We ran SG4 on Sn2Ge5Te7 (R-3m) (-2% uniaxial strain along [0001]) (remark: doubtful: so small a gap may close between the k-points) and found that its theoretical energy band gap is 0.08 eV.

When PdSe (P63/mmc, #194) is calculated with BEEF-vdW, the theoretical energy band gap is 0.00 eV. In experiments on PdSe (B34, P42/m), the band gap is 0.2 eV (polycrystal, thermal gap, n-type).

When LuInSn2 (P4/nmm, #129) ([110]–[001] shear strain: +4.5%) is calculated with HSEsol, the theoretical energy band gap is 0.00 eV.

We ran TASK on ScO2 (C2/m, #12) (-2.4% (001) biaxial strain) and found that its theoretical energy band gap is 4.37 eV.

We ran DFT-PBEsol on In5Te6 (C2/m, #12) (-3% (010) biaxial strain) and found that its theoretical energy band gap is 0.00 eV.

When Mn3Al2Si (Cmmm) (on the lattice of Mn3Al2Ge) is calculated with DFT-HSE06, the theoretical energy band gap is 0.00 eV.

We ran DFT-HSE06 on CdAl2O4 (Imma, #74) and found that its theoretical energy band gap is 3.88 eV.

We ran DFT-PBEsol on Cd3Hg2Se3Te2 (R3m, #160) (at 4 gigapascals) and found that its theoretical energy band gap is 0.00 eV.

When CuHgTlTe3 (Cm, #8) (at the lattice parameters of CuHgInTe3) is calculated with PBEsol+U, the theoretical energy band gap is 0.00 eV.

We ran WC on Cs2AgCoCl6 (P-3m1) (on the lattice of Rb2AgCoCl6) and found that its theoretical energy band gap is 0.81 eV.

When Ta3CoNi2Si3 (P3m1) is calculated with MN15-L, the theoretical energy band gap is 0.00 eV.

We ran DFT-HSE06 on K3NaAu2Sb2 (Pm, #6) and found that its theoretical energy band gap is 1.20 eV.

We ran B3PW91 on K2Li2TiSe4 (C222, #21) and found that its theoretical energy band gap is 3.18 eV.

We ran DFT-PBEsol on BaNaNiF6 (C2, #5) (remark: doubtful: the gap is so narrow that the bands may be crossed or inverted) and found that its theoretical energy band gap is 0.12 eV.

When TaIrCo4 (F-43m, #216) (+1.5% (001) biaxial strain, out-of-plane dimension fixed) is calculated with HISS, the theoretical energy band gap is 0.00 eV.

We ran DFT-r2SCAN on CdPbAs2 (Amm2, #38) and found that its theoretical energy band gap is 0.00 eV.